Relaxed structures from a DFT study of these cases:
- a 2-atom Ti cluster on hydroxylated monoclinic HfO2(-111), with 2.3 terminal OH and 2.3 bridging OH per nm²
- a single Ti adatom on hydroxylated monoclinic HfO2(-111), with 2.3 terminal OH and 2.3 bridging OH per nm²
- a 3-atom Ti cluster on hydroxylated monoclinic HfO2(-111), with 2.3 terminal OH and 2.3 bridging OH per nm²

They can include metastable forms and reference structures, such as a clean host or a free molecule. Learned potentials proposed many of the starting structures, and made any amorphous part.

A slab (H12Hf36O78Ti, net moment 2 μB), relaxed in r2SCAN+rVV10 with the first 45 atoms held:
127
Lattice="11.8704 0 0 -4.9449 11.0328 0 0 0 29.8" pbc="T T F"
H 5.752 0.768 2.002
H 0.146 4.445 2.002
H 6.412 8.123 2.002
O 6.536 0.736 2.554
O 0.931 4.414 2.554
O 7.197 8.091 2.554
H 7.313 2.318 2.788
H 1.708 5.995 2.788
H -3.897 9.673 2.788
O 7.826 3.063 3.194
O 2.221 6.74 3.194
O -3.384 10.418 3.194
O 10.59 0.437 3.717
O 4.985 4.115 3.717
O -0.62 7.792 3.717
O 4.18 0.523 3.891
O -1.425 4.201 3.891
O 4.84 7.878 3.891
O 1.743 1.993 4.308
Hf 9.5 2.306 4.263
O 8.008 5.67 4.308
Hf 3.895 5.984 4.263
O 2.403 9.348 4.308
Hf -1.71 9.662 4.263
Hf 6.26 0.164 4.484
O 8.253 0.694 4.527
Hf 3.756 2.563 4.467
Hf 0.655 3.842 4.484
O 2.648 4.372 4.527
Hf -1.849 6.241 4.467
Hf 6.92 7.519 4.484
O -2.957 8.05 4.527
Hf 4.416 9.918 4.467
Hf 0.508 0.409 4.787
Hf 6.773 4.087 4.787
Hf 1.168 7.764 4.787
O 5.818 2.115 5.187
O 0.212 5.793 5.187
O 6.478 9.47 5.187
O -0.556 2.245 5.378
O 5.71 5.923 5.378
O 0.105 9.6 5.378
O 8.502 3.201 5.728
O 2.897 6.879 5.728
O -2.708 10.556 5.728
O 3.703 2.772 6.429
O -1.911 6.456 6.435
O 4.372 10.133 6.44
O 6.614 0.144 6.793
O 1.002 3.834 6.779
O 7.285 7.515 6.802
O 0.206 0.29 6.949
O 6.471 3.975 6.941
O 0.862 7.66 6.944
Hf 5.496 1.979 7.294
Hf -0.122 5.662 7.298
Hf 6.151 9.334 7.296
Hf -0.272 2.283 7.541
Hf 6.001 5.961 7.546
O 4.216 0.42 7.612
O -1.387 4.083 7.603
O 4.89 7.768 7.596
Hf 0.389 9.635 7.572
O 9.627 1.662 7.69
O 4.031 5.366 7.688
Hf 2.908 7.178 7.747
O -1.599 9.046 7.706
Hf -2.696 10.866 7.743
Hf 8.511 3.477 7.755
Hf 8.352 0.104 8.004
Hf 2.753 3.806 7.967
Hf -2.836 7.457 8.016
O 1.762 1.82 8.332
O 2.456 9.148 8.346
O 8.027 5.46 8.358
O 7.231 1.938 8.509
O 1.631 5.643 8.488
O -3.981 9.307 8.559
O 4.552 3.004 8.84
O -1.082 6.646 8.848
O 5.208 10.302 8.89
O -0.29 2.542 9.573
O 6.003 6.28 9.586
O 0.448 9.944 9.572
O 8.807 3.501 9.917
O 3.214 7.212 9.917
O -2.446 10.95 9.911
O 2.426 3.703 10.049
O -3.219 7.307 10.136
O 3.087 11.02 10.112
Hf 1.454 1.728 10.496
Hf 7.749 5.344 10.498
Hf 2.103 9.033 10.498
O -0.002 5.039 10.742
Hf -3.597 9.33 10.741
O 5.612 1.45 10.83
Hf 7.59 1.923 10.846
Hf 4.503 3.266 10.796
Hf 1.985 5.612 10.795
Hf 5.148 10.576 10.844
Hf -1.11 6.821 10.855
O 0.239 0.111 10.996
O 6.515 3.792 10.987
O 0.908 7.428 10.962
O 6.317 8.771 11.013
Hf -0.659 10.964 11.006
Hf -1.269 3.453 11.055
Hf 4.999 7.154 11.054
O -1.501 8.889 11.082
O 9.678 1.558 11.437
O 4.067 5.284 11.421
O 3.244 1.78 11.51
O -2.358 5.272 11.589
O 3.91 9.015 11.573
O 0.414 2.713 12.113
O 6.668 6.314 12.14
O 0.946 9.924 12.161
H 0.932 3.467 12.504
H 7.225 6.933 12.63
H 1.426 10.627 12.648
O 1.714 5.004 12.719
O 7.34 1.34 12.77
O -3.288 9.131 12.874
Ti -1.229 9.134 13.106
H 8.14 1.31 13.301
H 2.504 4.961 13.264
H -3.935 9.519 13.471

A slab (H12Hf36O78Ti, net moment 2 μB), relaxed in r2SCAN+rVV10 with the first 45 atoms held:
127
Lattice="11.8704 0 0 -4.9449 11.0328 0 0 0 29.8" pbc="T T F"
H 5.752 0.768 2.002
H 0.146 4.445 2.002
H 6.412 8.123 2.002
O 6.536 0.736 2.554
O 0.931 4.414 2.554
O 7.197 8.091 2.554
H 7.313 2.318 2.788
H 1.708 5.995 2.788
H -3.897 9.673 2.788
O 7.826 3.063 3.194
O 2.221 6.74 3.194
O -3.384 10.418 3.194
O 10.59 0.437 3.717
O 4.985 4.115 3.717
O -0.62 7.792 3.717
O 4.18 0.523 3.891
O -1.425 4.201 3.891
O 4.84 7.878 3.891
O 1.743 1.993 4.308
Hf 9.5 2.306 4.263
O 8.008 5.67 4.308
Hf 3.895 5.984 4.263
O 2.403 9.348 4.308
Hf -1.71 9.662 4.263
Hf 6.26 0.164 4.484
O 8.253 0.694 4.527
Hf 3.756 2.563 4.467
Hf 0.655 3.842 4.484
O 2.648 4.372 4.527
Hf -1.849 6.241 4.467
Hf 6.92 7.519 4.484
O -2.957 8.05 4.527
Hf 4.416 9.918 4.467
Hf 0.508 0.409 4.787
Hf 6.773 4.087 4.787
Hf 1.168 7.764 4.787
O 5.818 2.115 5.187
O 0.212 5.793 5.187
O 6.478 9.47 5.187
O -0.556 2.245 5.378
O 5.71 5.923 5.378
O 0.105 9.6 5.378
O 8.502 3.201 5.728
O 2.897 6.879 5.728
O -2.708 10.556 5.728
O 3.702 2.769 6.429
O -1.91 6.451 6.435
O 4.37 10.133 6.437
O 6.613 0.144 6.794
O 1.007 3.828 6.78
O 7.284 7.515 6.8
O 0.208 0.292 6.947
O 6.471 3.977 6.938
O 0.862 7.66 6.944
Hf 5.496 1.976 7.293
Hf -0.115 5.654 7.293
Hf 6.149 9.333 7.293
Hf -0.267 2.279 7.543
Hf 6 5.959 7.545
O 4.22 0.416 7.614
O -1.384 4.083 7.6
O 4.887 7.769 7.59
Hf 0.389 9.633 7.582
O 9.632 1.664 7.692
O 4.031 5.367 7.69
Hf 2.904 7.182 7.75
O -1.6 9.038 7.7
Hf -2.692 10.863 7.747
Hf 8.513 3.48 7.753
Hf 8.352 0.11 7.998
Hf 2.757 3.808 7.971
Hf -2.84 7.459 8.005
O 1.771 1.808 8.341
O 2.448 9.154 8.349
O 8.03 5.458 8.355
O 7.232 1.945 8.503
O 1.631 5.643 8.488
O -3.983 9.312 8.557
O 4.557 3.005 8.837
O -1.075 6.645 8.848
O 5.206 10.306 8.877
O -0.279 2.544 9.571
O 6.005 6.276 9.581
O 0.401 9.893 9.591
O 8.817 3.502 9.915
O 3.212 7.203 9.917
O -2.412 10.918 9.924
O 2.432 3.7 10.05
O -3.204 7.318 10.116
O 3.086 11.027 10.1
Hf 1.471 1.712 10.5
Hf 7.756 5.346 10.493
Hf 2.097 9.037 10.506
O 0.008 5.035 10.745
Hf -3.602 9.328 10.734
O 5.617 1.452 10.831
Hf 7.597 1.928 10.837
Hf 4.508 3.261 10.793
Hf 1.995 5.608 10.805
Hf -1.098 6.813 10.833
Hf 5.145 10.575 10.83
O 0.237 0.111 10.968
O 6.522 3.797 10.974
Hf 5 7.155 11.047
O 0.908 7.426 10.996
O 6.313 8.772 10.983
Hf -1.256 3.445 11.051
Hf -0.632 10.947 11.074
O -1.524 8.854 11.22
O 9.684 1.555 11.429
O 4.075 5.282 11.421
O 3.256 1.777 11.514
O -2.348 5.284 11.58
O 3.92 9.015 11.563
O 0.425 2.702 12.106
O 6.678 6.322 12.129
O 1.064 10.014 12.115
H 0.946 3.455 12.501
H 7.238 6.938 12.618
H 1.555 10.726 12.586
O 1.721 4.975 12.718
O 7.356 1.358 12.768
O -3.461 9.064 12.889
Ti -1.467 9.18 13.213
H 8.156 1.329 13.299
H 2.5 4.937 13.277
H 7.679 9.313 13.464

A slab (H12Hf36O78Ti, net moment 2 μB), relaxed in r2SCAN+rVV10 with the first 45 atoms held:
127
Lattice="11.8704 0 0 -4.9449 11.0328 0 0 0 29.8" pbc="T T F"
H 5.752 0.768 2.002
H 0.146 4.445 2.002
H 6.412 8.123 2.002
O 6.536 0.736 2.554
O 0.931 4.414 2.554
O 7.197 8.091 2.554
H 7.313 2.318 2.788
H 1.708 5.995 2.788
H -3.897 9.673 2.788
O 7.826 3.063 3.194
O 2.221 6.74 3.194
O -3.384 10.418 3.194
O 10.59 0.437 3.717
O 4.985 4.115 3.717
O -0.62 7.792 3.717
O 4.18 0.523 3.891
O -1.425 4.201 3.891
O 4.84 7.878 3.891
O 1.743 1.993 4.308
Hf 9.5 2.306 4.263
O 8.008 5.67 4.308
Hf 3.895 5.984 4.263
O 2.403 9.348 4.308
Hf -1.71 9.662 4.263
Hf 6.26 0.164 4.484
O 8.253 0.694 4.527
Hf 3.756 2.563 4.467
Hf 0.655 3.842 4.484
O 2.648 4.372 4.527
Hf -1.849 6.241 4.467
Hf 6.92 7.519 4.484
O -2.957 8.05 4.527
Hf 4.416 9.918 4.467
Hf 0.508 0.409 4.787
Hf 6.773 4.087 4.787
Hf 1.168 7.764 4.787
O 5.818 2.115 5.187
O 0.212 5.793 5.187
O 6.478 9.47 5.187
O -0.556 2.245 5.378
O 5.71 5.923 5.378
O 0.105 9.6 5.378
O 8.502 3.201 5.728
O 2.897 6.879 5.728
O -2.708 10.556 5.728
O 3.707 2.785 6.432
O -1.912 6.446 6.434
O 4.363 10.122 6.433
O 6.615 0.154 6.781
O 1.008 3.837 6.797
O 7.279 7.499 6.801
O 0.207 0.297 6.944
O 6.471 3.984 6.94
O 0.865 7.652 6.949
Hf 5.49 1.983 7.293
Hf -0.133 5.663 7.319
Hf 6.161 9.33 7.296
Hf 0.394 9.636 7.543
O 4.222 0.417 7.591
Hf -0.265 2.281 7.55
O -1.386 4.075 7.606
Hf 5.999 5.958 7.559
O 4.887 7.769 7.619
O 9.626 1.685 7.689
O 4.014 5.366 7.679
Hf 2.908 7.178 7.748
O -1.575 9.028 7.706
Hf -2.695 10.847 7.745
Hf 8.509 3.502 7.751
Hf 8.362 0.126 7.974
Hf 2.754 3.797 7.982
Hf -2.831 7.45 8.014
O 1.798 1.805 8.322
O 2.433 9.159 8.342
O 8.025 5.475 8.378
O 7.231 1.959 8.499
O 1.628 5.633 8.541
O -3.969 9.307 8.514
O 5.207 10.356 8.842
O 4.546 3.012 8.854
O -1.095 6.587 8.867
O -0.229 2.536 9.578
O 5.968 6.189 9.604
O 0.386 9.954 9.561
O 8.774 3.53 9.931
O 3.226 7.213 9.912
O -2.412 10.911 9.908
O 2.424 3.679 10.099
O -3.207 7.35 10.124
O 3.083 11.03 10.071
Hf 1.492 1.68 10.474
Hf 7.756 5.378 10.544
Hf 2.138 9.076 10.483
O 5.597 1.43 10.739
O 6.243 8.747 10.745
Hf 7.571 1.941 10.805
Hf 4.492 3.237 10.817
Hf 1.994 5.648 10.758
O 0.901 7.504 10.827
Hf -3.643 9.309 10.803
Hf 5.145 10.563 10.799
O 0.01 5.046 10.883
Hf -1.123 7.071 10.889
O 0.239 0.092 11.01
Hf -1.32 3.409 11.046
O 6.496 3.8 11.03
Hf -0.595 10.87 11.03
Hf 5.007 7.153 11.054
O 9.652 1.538 11.396
O -1.572 9.028 11.424
O 3.976 5.263 11.467
O 3.278 1.677 11.574
O -2.322 5.318 11.631
O 3.917 9.029 11.574
O 0.469 2.627 12.081
O 6.678 6.402 12.123
O 1.077 10.085 12.081
H 7.191 7.161 12.515
H 1.595 10.819 12.504
O 7.298 1.354 12.732
O 7.967 8.686 12.729
H 0.36 2.152 12.909
Ti -0.467 5.318 12.896
O 1.555 5.564 12.86
H -3.094 8.595 13.243
H 8.083 1.343 13.286
H 2.266 5.328 13.461

A slab (H12Hf36O78Ti, net moment 4 μB), relaxed in r2SCAN+rVV10 with the first 45 atoms held:
127
Lattice="11.8704 0 0 -4.9449 11.0328 0 0 0 29.8" pbc="T T F"
H 5.752 0.768 2.002
H 0.146 4.445 2.002
H 6.412 8.123 2.002
O 6.536 0.736 2.554
O 0.931 4.414 2.554
O 7.197 8.091 2.554
H 7.313 2.318 2.788
H 1.708 5.995 2.788
H -3.897 9.673 2.788
O 7.826 3.063 3.194
O 2.221 6.74 3.194
O -3.384 10.418 3.194
O 10.59 0.437 3.717
O 4.985 4.115 3.717
O -0.62 7.792 3.717
O 4.18 0.523 3.891
O -1.425 4.201 3.891
O 4.84 7.878 3.891
O 1.743 1.993 4.308
Hf 9.5 2.306 4.263
O 8.008 5.67 4.308
Hf 3.895 5.984 4.263
O 2.403 9.348 4.308
Hf -1.71 9.662 4.263
Hf 6.26 0.164 4.484
O 8.253 0.694 4.527
Hf 3.756 2.563 4.467
Hf 0.655 3.842 4.484
O 2.648 4.372 4.527
Hf -1.849 6.241 4.467
Hf 6.92 7.519 4.484
O -2.957 8.05 4.527
Hf 4.416 9.918 4.467
Hf 0.508 0.409 4.787
Hf 6.773 4.087 4.787
Hf 1.168 7.764 4.787
O 5.818 2.115 5.187
O 0.212 5.793 5.187
O 6.478 9.47 5.187
O -0.556 2.245 5.378
O 5.71 5.923 5.378
O 0.105 9.6 5.378
O 8.502 3.201 5.728
O 2.897 6.879 5.728
O -2.708 10.556 5.728
O 3.697 2.78 6.439
O -1.909 6.452 6.431
O 4.378 10.138 6.428
O 6.609 0.164 6.781
O 1.015 3.832 6.8
O 7.28 7.495 6.797
O 0.213 0.303 6.942
O 6.464 3.977 6.938
O 0.864 7.651 6.952
Hf 5.483 1.981 7.296
Hf -0.121 5.661 7.302
Hf 6.163 9.329 7.295
Hf -0.267 2.285 7.542
O 4.213 0.416 7.6
O -1.388 4.083 7.583
Hf 5.992 5.955 7.552
O 4.887 7.768 7.603
Hf 0.39 9.643 7.571
O 9.632 1.689 7.682
O 4.011 5.358 7.675
Hf 2.907 7.171 7.737
O -1.577 9.026 7.711
Hf 8.507 3.498 7.75
Hf -2.695 10.841 7.755
Hf 8.367 0.136 7.957
Hf 2.752 3.8 8.006
Hf -2.839 7.456 8.001
O 2.475 9.17 8.287
O 1.773 1.792 8.364
O 8.011 5.463 8.368
O 7.224 1.957 8.509
O 1.626 5.638 8.541
O -3.966 9.303 8.51
O 5.225 10.361 8.839
O 4.538 3 8.868
O -1.1 6.58 8.851
O -0.256 2.602 9.576
O 5.948 6.2 9.596
O 0.436 9.975 9.57
O 8.804 3.496 9.913
O 3.229 7.218 9.899
O -2.416 10.886 9.954
O 8.063 0.009 10.055
O 2.4 3.69 10.118
O -3.208 7.317 10.106
Hf 2.176 9.082 10.394
Hf 1.482 1.689 10.493
Hf 7.707 5.341 10.513
O 0.841 7.529 10.731
O 6.273 8.743 10.749
O 5.603 1.417 10.829
Hf 7.586 1.919 10.812
Hf 4.481 3.23 10.831
Hf 1.996 5.689 10.79
Hf -3.603 9.27 10.826
Hf 5.175 10.568 10.797
Hf -1.185 6.84 10.855
O 0.251 0.096 11.031
Hf -1.276 3.465 11.049
O 6.506 3.768 11.032
O 0.051 5.061 10.963
Hf 5.002 7.163 11.067
Hf -0.631 10.885 11.095
O -1.48 8.88 11.339
O 9.675 1.579 11.445
O 3.995 5.233 11.442
O 3.95 9.039 11.54
O 3.243 1.702 11.561
O 9.479 5.266 11.569
O 0.37 2.619 12.143
O 6.671 6.387 12.113
O 1.202 10.014 12.074
H 7.206 7.113 12.525
H 1.682 10.792 12.516
O 7.341 1.192 12.721
O -3.842 8.684 12.739
H 0.159 1.915 12.765
O 1.899 6.536 12.751
Ti 0.483 8.157 12.812
H 8.137 1.154 13.258
H -3.062 8.671 13.306
H 2.358 6.137 13.494

A slab (H12Hf36O78Ti, net moment 2 μB), relaxed in r2SCAN+rVV10 with the first 45 atoms held:
127
Lattice="11.8704 0 0 -4.9449 11.0328 0 0 0 29.8" pbc="T T F"
H 5.752 0.768 2.002
H 0.146 4.445 2.002
H 6.412 8.123 2.002
O 6.536 0.736 2.554
O 0.931 4.414 2.554
O 7.197 8.091 2.554
H 7.313 2.318 2.788
H 1.708 5.995 2.788
H -3.897 9.673 2.788
O 7.826 3.063 3.194
O 2.221 6.74 3.194
O -3.384 10.418 3.194
O 10.59 0.437 3.717
O 4.985 4.115 3.717
O -0.62 7.792 3.717
O 4.18 0.523 3.891
O -1.425 4.201 3.891
O 4.84 7.878 3.891
O 1.743 1.993 4.308
Hf 9.5 2.306 4.263
O 8.008 5.67 4.308
Hf 3.895 5.984 4.263
O 2.403 9.348 4.308
Hf -1.71 9.662 4.263
Hf 6.26 0.164 4.484
O 8.253 0.694 4.527
Hf 3.756 2.563 4.467
Hf 0.655 3.842 4.484
O 2.648 4.372 4.527
Hf -1.849 6.241 4.467
Hf 6.92 7.519 4.484
O -2.957 8.05 4.527
Hf 4.416 9.918 4.467
Hf 0.508 0.409 4.787
Hf 6.773 4.087 4.787
Hf 1.168 7.764 4.787
O 5.818 2.115 5.187
O 0.212 5.793 5.187
O 6.478 9.47 5.187
O -0.556 2.245 5.378
O 5.71 5.923 5.378
O 0.105 9.6 5.378
O 8.502 3.201 5.728
O 2.897 6.879 5.728
O -2.708 10.556 5.728
O 3.701 2.767 6.43
O -1.91 6.449 6.435
O 4.368 10.133 6.437
O 6.612 0.144 6.795
O 1.007 3.827 6.78
O 7.282 7.514 6.798
O 0.208 0.292 6.947
O 6.47 3.978 6.937
O 0.862 7.66 6.943
Hf 5.495 1.976 7.293
Hf -0.114 5.653 7.29
Hf 6.149 9.335 7.294
Hf -0.268 2.277 7.544
Hf 5.998 5.958 7.543
O 4.221 0.414 7.616
O -1.383 4.083 7.604
O 4.886 7.77 7.594
Hf 0.386 9.633 7.584
O 9.63 1.666 7.69
O 4.029 5.367 7.687
Hf 2.903 7.183 7.75
O -1.601 9.036 7.695
Hf 8.513 3.481 7.752
Hf -2.692 10.86 7.75
Hf 8.351 0.11 7.996
Hf 2.757 3.806 7.971
Hf -2.845 7.462 8
O 1.772 1.805 8.345
O 8.031 5.46 8.354
O 2.444 9.156 8.351
O 7.231 1.947 8.504
O 1.629 5.642 8.488
O -3.984 9.311 8.554
O 4.557 3.007 8.836
O -1.072 6.649 8.844
O 5.205 10.312 8.873
O -0.278 2.54 9.572
O 6.004 6.274 9.579
O 0.382 9.877 9.599
O 8.816 3.506 9.916
O 3.209 7.203 9.916
O -2.404 10.907 9.925
O 2.433 3.701 10.05
O -3.198 7.323 10.109
O 3.084 11.028 10.098
Hf 1.472 1.707 10.504
Hf 7.754 5.349 10.492
Hf 2.093 9.039 10.508
O 0.008 5.033 10.739
Hf -3.606 9.325 10.749
O 5.614 1.452 10.834
Hf 7.595 1.93 10.834
Hf 4.508 3.264 10.792
Hf 1.994 5.607 10.805
Hf -1.098 6.811 10.819
Hf 5.143 10.575 10.826
O 0.238 0.108 10.971
Hf -1.256 3.444 11.049
O 6.521 3.8 10.975
Hf 4.997 7.154 11.043
O 0.906 7.423 11.001
O 6.305 8.772 10.956
Hf -0.635 10.946 11.089
O -1.528 8.834 11.278
O 9.684 1.556 11.425
O 4.074 5.283 11.424
O 3.257 1.78 11.513
O -2.345 5.291 11.577
O 3.919 9.014 11.562
O 0.425 2.701 12.105
O 6.685 6.334 12.123
O 1.083 10.03 12.11
H 0.945 3.453 12.501
H 7.255 6.969 12.58
H 1.578 10.742 12.576
O 1.718 4.976 12.718
O 7.361 1.375 12.77
O -3.54 8.949 12.883
Ti -1.55 9.214 13.242
H 8.165 1.346 13.294
H 2.497 4.94 13.278
H 7.577 9.15 13.446

A slab (H12Hf36O78Ti, net moment 4 μB), relaxed in PBEsol with the first 45 atoms held:
127
Lattice="11.8704 0 0 -4.9449 11.0328 0 0 0 29.8" pbc="T T F"
H 5.752 0.768 2.002
H 0.146 4.445 2.002
H 6.412 8.123 2.002
O 6.536 0.736 2.554
O 0.931 4.414 2.554
O 7.197 8.091 2.554
H 7.313 2.318 2.788
H 1.708 5.995 2.788
H -3.897 9.673 2.788
O 7.826 3.063 3.194
O 2.221 6.74 3.194
O -3.384 10.418 3.194
O 10.59 0.437 3.717
O 4.985 4.115 3.717
O -0.62 7.792 3.717
O 4.18 0.523 3.891
O -1.425 4.201 3.891
O 4.84 7.878 3.891
O 1.743 1.993 4.308
Hf 9.5 2.306 4.263
O 8.008 5.67 4.308
Hf 3.895 5.984 4.263
O 2.403 9.348 4.308
Hf -1.71 9.662 4.263
Hf 6.26 0.164 4.484
O 8.253 0.694 4.527
Hf 3.756 2.563 4.467
Hf 0.655 3.842 4.484
O 2.648 4.372 4.527
Hf -1.849 6.241 4.467
Hf 6.92 7.519 4.484
O -2.957 8.05 4.527
Hf 4.416 9.918 4.467
Hf 0.508 0.409 4.787
Hf 6.773 4.087 4.787
Hf 1.168 7.764 4.787
O 5.818 2.115 5.187
O 0.212 5.793 5.187
O 6.478 9.47 5.187
O -0.556 2.245 5.378
O 5.71 5.923 5.378
O 0.105 9.6 5.378
O 8.502 3.201 5.728
O 2.897 6.879 5.728
O -2.708 10.556 5.728
O 3.699 2.79 6.442
O -1.911 6.449 6.427
O 4.383 10.141 6.426
O 6.61 0.182 6.782
O 1.015 3.827 6.808
O 7.278 7.497 6.795
O 0.217 0.302 6.941
O 6.467 3.973 6.938
O 0.861 7.645 6.948
Hf 5.471 1.98 7.287
Hf -0.118 5.655 7.293
Hf 6.165 9.32 7.286
Hf -0.268 2.281 7.546
O 4.206 0.416 7.579
O -1.391 4.077 7.572
Hf 5.988 5.96 7.552
O 4.881 7.769 7.594
Hf 0.396 9.644 7.56
O 9.624 1.69 7.692
Hf 8.508 3.506 7.742
O 4.01 5.36 7.693
O -1.573 9.026 7.715
Hf 2.893 7.179 7.752
Hf -2.697 10.838 7.759
Hf 8.365 0.12 7.955
Hf 2.749 3.805 8.019
Hf -2.837 7.459 7.998
O 2.47 9.186 8.274
O 1.769 1.789 8.375
O 8 5.466 8.37
O 7.218 1.96 8.538
O 1.624 5.631 8.544
O -3.967 9.3 8.513
O -1.115 6.557 8.835
O 5.226 10.351 8.83
O 4.534 2.986 8.877
O -0.27 2.581 9.584
O 5.942 6.22 9.595
O 0.424 10.019 9.551
O 8.811 3.504 9.897
O 3.222 7.224 9.911
O -2.411 10.879 9.963
O 8.071 0.016 10.054
O 2.398 3.687 10.131
O -3.204 7.322 10.1
Hf 2.135 9.107 10.426
Hf 1.491 1.677 10.499
Hf 7.695 5.359 10.516
Hf 7.595 1.947 10.713
O 0.811 7.5 10.67
Hf 4.471 3.235 10.837
Hf 1.992 5.698 10.795
Hf -1.198 6.813 10.836
O 6.281 8.754 10.762
Hf -3.59 9.27 10.827
Hf 5.178 10.554 10.782
O 5.626 1.446 10.885
O 6.513 3.773 11.034
O 0.046 5.041 10.971
O 0.251 0.091 11.059
Hf -1.276 3.462 11.057
Hf 4.995 7.172 11.071
Hf -0.583 10.87 11.109
O -1.453 8.864 11.359
O 9.615 1.587 11.483
O 3.989 5.242 11.452
O 3.959 9.056 11.537
O 3.259 1.695 11.565
O 9.471 5.255 11.567
O 0.343 2.585 12.15
O 6.679 6.41 12.101
O 1.135 10.019 12.056
H 7.233 7.174 12.491
H 6.824 0.176 12.616
O 7.354 1.073 12.743
H 0.089 1.827 12.707
O 1.836 6.572 12.74
Ti 0.474 8.207 12.662
O -3.82 8.593 12.722
H 8.235 0.868 13.107
H -3.004 8.52 13.254
H 2.264 6.206 13.528

A slab (H12Hf36O78Ti, net moment 4 μB), relaxed in rev-vdW-DF2 with the first 45 atoms held:
127
Lattice="11.8704 0 0 -4.9449 11.0328 0 0 0 29.8" pbc="T T F"
H 5.752 0.768 2.002
H 0.146 4.445 2.002
H 6.412 8.123 2.002
O 6.536 0.736 2.554
O 0.931 4.414 2.554
O 7.197 8.091 2.554
H 7.313 2.318 2.788
H 1.708 5.995 2.788
H -3.897 9.673 2.788
O 7.826 3.063 3.194
O 2.221 6.74 3.194
O -3.384 10.418 3.194
O 10.59 0.437 3.717
O 4.985 4.115 3.717
O -0.62 7.792 3.717
O 4.18 0.523 3.891
O -1.425 4.201 3.891
O 4.84 7.878 3.891
O 1.743 1.993 4.308
Hf 9.5 2.306 4.263
O 8.008 5.67 4.308
Hf 3.895 5.984 4.263
O 2.403 9.348 4.308
Hf -1.71 9.662 4.263
Hf 6.26 0.164 4.484
O 8.253 0.694 4.527
Hf 3.756 2.563 4.467
Hf 0.655 3.842 4.484
O 2.648 4.372 4.527
Hf -1.849 6.241 4.467
Hf 6.92 7.519 4.484
O -2.957 8.05 4.527
Hf 4.416 9.918 4.467
Hf 0.508 0.409 4.787
Hf 6.773 4.087 4.787
Hf 1.168 7.764 4.787
O 5.818 2.115 5.187
O 0.212 5.793 5.187
O 6.478 9.47 5.187
O -0.556 2.245 5.378
O 5.71 5.923 5.378
O 0.105 9.6 5.378
O 8.502 3.201 5.728
O 2.897 6.879 5.728
O -2.708 10.556 5.728
O -1.913 6.451 6.446
O 4.375 10.139 6.443
O 3.693 2.779 6.454
O 6.613 0.165 6.797
O 1.019 3.831 6.816
O 7.283 7.494 6.813
O 0.212 0.299 6.958
O 6.465 3.975 6.955
O 0.863 7.645 6.967
Hf 5.483 1.979 7.311
Hf -0.122 5.66 7.318
Hf 6.161 9.328 7.311
O 4.21 0.414 7.625
Hf -0.264 2.283 7.567
O -1.392 4.08 7.607
Hf 5.994 5.956 7.579
O 4.883 7.767 7.627
Hf 0.395 9.64 7.591
O 9.632 1.683 7.701
O 4.011 5.352 7.696
O -1.576 9.021 7.726
Hf 8.501 3.491 7.77
Hf 2.899 7.166 7.76
Hf -2.701 10.833 7.772
Hf 8.364 0.128 7.994
Hf 2.751 3.792 8.037
Hf -2.841 7.452 8.036
O 2.475 9.171 8.317
O 1.771 1.787 8.397
O 8.011 5.459 8.405
O 7.219 1.951 8.548
O -3.972 9.296 8.547
O 1.622 5.628 8.578
O 4.542 2.993 8.907
O -1.097 6.575 8.89
O 5.228 10.354 8.88
O -0.267 2.584 9.62
O 5.944 6.196 9.638
O 0.42 9.966 9.61
O 3.23 7.21 9.942
O 8.807 3.49 9.955
O -2.414 10.875 9.988
O 8.061 0.003 10.107
O 2.4 3.676 10.165
O -3.205 7.314 10.158
Hf 2.167 9.077 10.448
Hf 1.48 1.677 10.54
Hf 7.707 5.334 10.565
Hf 1.999 5.67 10.842
O 0.836 7.505 10.788
O 6.274 8.734 10.808
O 5.604 1.402 10.873
Hf 7.59 1.914 10.873
Hf 4.479 3.216 10.882
Hf -1.182 6.83 10.906
Hf -3.603 9.262 10.896
Hf 5.171 10.556 10.851
O 0.047 5.045 11.006
O 0.253 0.087 11.103
Hf -1.278 3.454 11.112
O 6.504 3.76 11.097
Hf 4.998 7.15 11.131
Hf -0.63 10.868 11.138
O -1.475 8.88 11.431
O 9.669 1.566 11.52
O 3.995 5.221 11.508
O 3.243 1.682 11.632
O 9.476 5.258 11.644
O 3.945 9.029 11.613
O 0.378 2.612 12.211
O 6.674 6.376 12.182
O 1.17 10.023 12.156
H 7.213 7.113 12.602
H 1.674 10.815 12.595
O 7.328 1.178 12.796
H 0.169 1.9 12.841
O 1.865 6.452 12.842
O -3.84 8.666 12.822
Ti 0.576 8.126 12.86
H 8.134 1.123 13.334
H -3.043 8.625 13.382
H 2.353 6.068 13.588
